Simulation summary

r2SCAN with HSE06 band edges predicts that substitutional nitrogen on the selenium site in ordered ZnTe₀.₂Se₀.₈ (I4̄m2, #119) (4f position, fractional coordinates 0, 0.5, 0.05) has a (0/1-) CTL above the VBM of 0.09 eV and a (0/1-) CTL below the CBM of 1.98 eV.
r2SCAN with HSE06 band edges predicts that hydrogen at an interstitial site in tin disulfide (SnS₂) (Fd3̄m, #227) has a (1+/0) CTL above the VBM of 2.03 eV and a (1+/0) CTL below the CBM of 0.04 eV.
HSE06 gives a defect pair of an arsenic substitutional and a selenium substitutional in diamond cubic silicon (remark: at or just beyond a band edge in HSE06) a (2+/1+) CTL above the VBM of -0.04 eV and a (2+/1+) CTL below the CBM of 1.19 eV.
HSE06 gives interstitial Ca in CaCu2O4 (I41/a) (remark: further charges may be stable) a (2+/1+) CTL above the VBM of 0.99 eV, a (2+/1+) CTL below the CBM of 1.28 eV, a (1+/0) CTL above the VBM of 1.37 eV and a (1+/0) CTL below the CBM of 0.90 eV.